Simulation summary

| compound | symmetry | method | remark | electron-phonon coupling λ with 0.05 electrons per atom in r2SCAN | logarithmic mean energy of the phonons that couple with 0.05 electrons per atom in r2SCAN [meV] | superconducting temperature by anisotropic theory with 0.05 electrons per atom in r2SCAN [K] | superconducting temperature with 0.05 electrons per atom in r2SCAN [K] |
|---|---|---|---|---|---|---|---|
| rhombohedral BiSb3Te6 | R3m, no. 160 | r²SCAN | - | 0.81 | 7.5 | 4.2 | 4.1 |
| orthorhombic hafnium tin selenide (HfSnSe3) | Pnma, no. 62 | r²SCAN | - | 0.317 | 9.0 | 0.2 | 0.0 |
| LiCaBi | Pnma | r²SCAN | - | 0.15 | 14.7 | 0.0 | 0.0 |
| orthorhombic strontium hafnium oxide (SrHfO3) | Pnma, no. 62 | r²SCAN | - | 0.385 | 21.9 | 0.8 | 0.7 |
| tetragonal copper mercury oxide (Cu2HgO4) | I4_1/a, no. 88 | r²SCAN | - | 0.136 | 29.0 | 0.0 | 0.0 |
| rhombohedral bismuth scandium telluride (BiScTe3) | R3m, no. 160 | r²SCAN | - | 0.23 | 9.6 | 0.0 | 0.0 |
| triclinic rhenium telluride (ReTe2) | P-1, no. 2 | r²SCAN | - | 0.22 | 15.9 | 0.0 | 0.0 |
| tetragonal LaCuOS | P4/nmm, no. 129 | r²SCAN | the doped crystal may be unstable | 0.91 | 9.5 | 6.9 | 6.3 |
| spinel CdIn2O4 | Fd-3m, no. 227 | r²SCAN | - | 0.117 | 39.7 | 0.0 | 0.0 |
| trigonal Sb4SiTe7 | P-3m1, no. 164 | r²SCAN | - | 1.29 | 7.1 | 9.0 | 8.8 |
| orthorhombic strontium calcium silicide (SrCaSi) | Pnma, no. 62 | r²SCAN | - | 0.19 | 14.0 | 0.0 | 0.0 |
| monoclinic InSeCl | P2_1/c, no. 14 | r²SCAN | - | 0.55 | 13.1 | 2.4 | 2.4 |